DD-PBE0 on HSE06 geometries gives a Cr_B center in c-boron nitride (charge +1, spin 1, about Td symmetry, nucleus: B with 4 N at 1.55 to 1.57 Å, 4.44 Å from the atom with the most spin, mean of 12 alike) an isotropic ¹¹B hyperfine coupling constant of 0.16 MHz, a dipolar hyperfine coupling T of ¹¹B (A∥ = a_iso + 2T) of 0.28 MHz, an e²qQ/h for ¹¹B of -0.17 MHz and a net unpaired spin inside the atomic Voronoi polyhedron of 0.000 electrons.